CO* → C* + O* on the Al-terminated (100) surface of NiAl by r2SCAN+rVV10//rev-vdW-DF2 (remark: not checked against measurements) -> energy of reaction with all species adsorbed separately -1.80 eV
otherwise clean AlAs(110), reaction Cl* + H* → HCl(g) (recombinative desorption) at two bonded surface atoms (Al-Cl and As-H), 1.36 nm² surface cell by HSE06-D3(BJ)//r2SCAN+rVV10 (remark: not checked against measurements) -> reaction energy to the separated products 1.83 eV, ΔE_rxn to the adsorbed products, prior to product desorption 1.36 eV, energy cost of releasing the product molecule from the surface into the gas phase 0.47 eV
fragmentation of cyclo[CH(SiCl3)CHCHCHCH] into Cp and SiCl3 (all species adsorbed) on the (210) plane of HfSi (Si termination, axes ordered b < c < a) by r2SCAN+rVV10//rev-vdW-DF2 (remark: not checked against measurements) -> energy of reaction with all species adsorbed separately -2.04 eV
HCOOH* → HCOO* + H* on Ru(0001) at a MeCp precoverage of 1.9 nm⁻², 1.59 nm² surface supercell by r2SCAN+rVV10//rev-vdW-DF2 (remark: not checked against measurements) -> energy of reaction with all species adsorbed separately -1.57 eV
surface reaction SiH4_ads → SiH3_ads + H_ads on Rh(211) with 5.6 × 10¹⁴ cm⁻² of preadsorbed Cl, 1.07 nm² surface supercell by r2SCAN+rVV10//rev-vdW-DF2 (remark: not checked against measurements; an adsorbed state may be short-lived; only a state on top of the layer, and a chemisorbed one may have been missed; it may split as it lands; the slab's lower magnetic state isn't used) -> energy of reaction with all species adsorbed separately -2.87 eV
the reaction NH3* → NH2* + H* on Mo(110) precovered with 1.8 CH2CHCHCH2 per nm², 1.12 nm² cell by optB88-vdW//rev-vdW-DF2 (remark: not checked against measurements; the layer has a lower arrangement that the search missed) -> energy of reaction with all species adsorbed separately -1.08 eV
hydroxylated TiO2 (anatase) (001), 4.7 terminal OH/nm^2, reaction O-H* + O-Ti(NEt2)3* → (O)2Ti(NEt2)2* + HNEt2 (later ligand exchange; following O-H* + Ti(NEt2)4 → O-Ti(NEt2)3* + HNEt2; the grafted Ti is bonded to one O of the surface), surface cell area 1.28 nm² by HSE06-D3(BJ)//r2SCAN+rVV10 (remark: not checked against measurements) -> overall reaction energy to separated products, best site found -0.20 eV
a-Hf2Si2O5N2, reaction Si-N + H2 → Si-H + H-N of one molecule with one Si-N bond, one scissile bond (1.78 Å) chosen for a low-lying product state, attacked Si centre bound to 3 O and 1 N, leaving-group N bound to 3 Si at 116° and 120° to the scissile bond by r2SCAN+rVV10 (remark: this method missed its lab check on reaction energies; a learned potential made the glass; the search is unsure in glasses with a metal) -> overall reaction energy from the free gas molecule and guest-free glass to the product (negative if downhill) -1.25 eV